Computed values

Formula & Case & Functional & Remark & Result \\
\hline
substrate-free Hf$_{0.5}$Zr$_{0.5}$O$_{2}$ film 6 cation layers thick, cut parallel to the (010) plane of the monoclinic P21/c crystal & 3 H$_{2}$O adsorbed on each side of the slab per 27 Å² cell, alternating Hf and Zr cation planes & HSE06 on r2SCAN+rVV10 geometries & this method missed its lab check; some molecules are loosely bound and turn easily; sensitive to the arrangement of H; the k-mesh can miss a band edge & ionisation energy from the bulk band edge (face with the higher vacuum level) 6.54 eV; ionization energy from the bulk VBM at the surface with the lower vacuum level 6.46 eV \\
free-standing cubic (P$\bar{4}$3m) HfO$_{2}$(111) slab with 4 cation layers & no adsorbates, symmetry imposed & HSE06 on r2SCAN+rVV10 geometries & this method missed its lab check; keeps its phase only while its symmetry is held; the k-mesh can miss a band edge & ionisation energy from the bulk band edge (face with the higher vacuum level) 8.38 eV; ionization energy from the bulk VBM at the surface with the lower vacuum level 8.34 eV \\
unsupported (100) nanosheet comprising 6 cationic layers of orthorhombic Pbcn-ZrO$_{2}$ & H$_{2}$O adsorbed on both surfaces at 2 per 29 Å² each, indexed to lattice parameters 5.0, 5.6 and 5.2 Å & HSE06 on r2SCAN+rVV10 geometries & this method missed its lab check; the Pbcn crystal isn't quite a minimum; sensitive to the arrangement of H; the k-mesh can miss a band edge & ionisation potential from the bulk valence band maximum averaged over the two faces 6.95 eV \\